Simulation summary

rev-vdW-DF2 run on Ge4S2SeTe (Pm), +3% biaxial strain in the (001) plane finished: mean electron effective mass = 0.27 m_e